When CuCd2GaS4 (I-4) is calculated with PBEsol+U, the hole effective mass (harmonic mean over directions) is 0.325 m0. When Cd3Zn3S2Se4 (P3m1) is calculated with DFT (LDA), the hole effective mass (harmonic mean over directions) is 0.236 m0. When La2CdPbO4Br2 (Amm2) is calculated with rSCAN (remark: doubtful), the hole effective mass (harmonic mean over directions) is 1.712 m0. When LiCdTeI (R3m) is calculated with DFT-r2SCAN (remark: doubtful), the hole effective mass (harmonic mean over directions) is 0.316 m0. When Mg4STe2Se (Pm) is calculated with r2SCAN+rVV10 (remark: doubtful), the hole effective mass (harmonic mean over directions) is 0.471 m0. When Cs2SiCl5I (I4mm) is calculated with PBEsol+D3, the hole effective mass (harmonic mean over directions) is 1.017 m0. We ran DFT-PBEsol on Au3TaSe4 (P-43m) and found that its hole effective mass (harmonic mean over directions) is 0.402 m0, its G_Hill is 17.80 GPa, its VRH-averaged elastic modulus E is 45.70 GPa, its second-order elastic constant C11 is 68.47 GPa and its second-order elastic constant C12 is 18.64 GPa. We ran r2SCAN+D3(BJ)-ATM on La2OS2 (Ibam) and found that its hole effective mass (harmonic mean over directions) is 0.632 m0. We ran DFT-r2SCAN on BaSc2Te4 (Cccm) and found that its hole effective mass (harmonic mean over directions) is 1.059 m0. We ran DFT-r2SCAN on Fr4ZnAs2 (R-3m) and found that its hole effective mass (harmonic mean over directions) is 1.031 m0 and its highest phonon frequency at q = 0 for the cell used in the calculation is 320.8 1/cm. We ran DFT (LDA) on CaMgS2 (Cmcm) (remark: doubtful) and found that its hole effective mass (harmonic mean over directions) is 0.480 m0. We ran DFT-r2SCAN on Cd4TaNbN6 (C2) and found that its hole effective mass (harmonic mean over directions) is 0.776 m0. When PbCdSe2 (P4/nmm) is calculated with DFT-r2SCAN, the hole effective mass (harmonic mean over directions) is 0.291 m0. When Sc2B2AlN5 (R3m) is calculated with DFT-r2SCAN, the hole effective mass (harmonic mean over directions) is 0.505 m0. When SnTiO3 (P21/m) is calculated with r2SCAN+rVV10, the hole effective mass (harmonic mean over directions) is 1.252 m0. We ran DFT-r2SCAN on Si5Sn (I-4m2) and found that its hole effective mass (harmonic mean over directions) is 0.191 m0. We ran DFT-PBEsol on SrSiN2 (I-42d) and found that its hole effective mass (harmonic mean over directions) is 1.289 m0, its G_Hill is 71.73 GPa, its VRH-averaged elastic modulus E is 183.6 GPa, its second-order elastic constant C11 is 306.7 GPa and its second-order elastic constant C12 is 73.24 GPa. We ran optPBE-vdW on Li2AgSbS4 (I-42m) and found that its hole effective mass (harmonic mean over directions) is 2.051 m0. We ran AM05 on Sr3Sn2O7 (Cmmm) and found that its hole effective mass (harmonic mean over directions) is 1.107 m0. When Sr3Al2O6 (I4/mmm) is calculated with DFT-PBEsol, the hole effective mass (harmonic mean over directions) is 1.048 m0, the G_Hill is 74.13 GPa, the VRH-averaged elastic modulus E is 187.2 GPa, the second-order elastic constant C11 is 207.5 GPa and the second-order elastic constant C12 is 140.3 GPa. We ran DFT (LDA) on Zr2Ir2BiSb (P-4m2) and found that its hole effective mass (harmonic mean over directions) is 0.304 m0, its G_Hill is 69.54 GPa, its VRH-averaged elastic modulus E is 182.8 GPa, its second-order elastic constant C11 is 258.3 GPa and its second-order elastic constant C12 is 114.8 GPa. We ran DFT (LDA) on Na2LiTaS4 (P-42m) (remark: doubtful) and found that its hole effective mass (harmonic mean over directions) is 3.130 m0. We ran DFT-r2SCAN on RbNaBr2 (P4/nmm) (remark: doubtful) and found that its hole effective mass (harmonic mean over directions) is 1.266 m0. We ran vdW-DF-cx on K4TeSe (P4/mmm) (remark: doubtful) and found that its hole effective mass (harmonic mean over directions) is 2.362 m0. We ran DFT-HSE06 on Pb4SnSSe4 (R3m) (remark: doubtful) and found that its hole effective mass (harmonic mean over directions) is 0.114 m0. When CsYTlInI6 (R3) is calculated with DFT-r2SCAN, the hole effective mass (harmonic mean over directions) is 0.932 m0, the highest phonon frequency at q = 0 for the cell used in the calculation is 150.0 1/cm and the enthalpy of mixing ΔH_mix from the R3 end members CsYTl2I6 and CsYIn2I6 is -0.927 meV/atom. We ran optPBE-vdW on Rb2ScInBr6 (R-3) (remark: doubtful) and found that its hole effective mass (harmonic mean over directions) is 0.988 m0. When Cs2BaMg2S4 (C2/m) is calculated with TASK (remark: doubtful), the hole effective mass (harmonic mean over directions) is 2.013 m0. When BaTeBr (Immm) is calculated with DFT-r2SCAN (remark: doubtful), the hole effective mass (harmonic mean over directions) is 1.050 m0. When Cs2AcLaSe3S (Pm) is calculated with DFT-r2SCAN, the hole effective mass (harmonic mean over directions) is 0.722 m0, the highest phonon frequency at q = 0 for the cell used in the calculation is 198.4 1/cm and the enthalpy of mixing ΔH_mix from the P2/m end members Cs2AcLaS4 and Cs2AcLaSe4 is 5.366 meV/atom. We ran DFT-r2SCAN on Cs2CuAuI6 (I4/mmm) and found that its hole effective mass (harmonic mean over directions) is 0.388 m0. When Ba4As9P3 (P1) is calculated with DFT-r2SCAN (remark: doubtful), the hole effective mass (harmonic mean over directions) is 0.960 m0.